Q: What does PBEsol give for the band of the bend of OH bonded to Hf and Si (one mode per cell) at the reacting site after the step O-HfCl(OH)2* + H2O → O-Hf(OH)3* + HCl (earlier: HfCl4 binds at O-H and loses Cl as HCl, then H2O replaces the grafted group's Cl with OH, releasing HCl (twice)) on α-cristobalite SiO₂(101) with a single-silanol density of 4.9 nm⁻² (1.6 nm² cell) (remark: such values missed their lab check in r2SCAN+rVV10; the product may have lower forms)?
A: The harmonic wavenumber is 954 cm-1.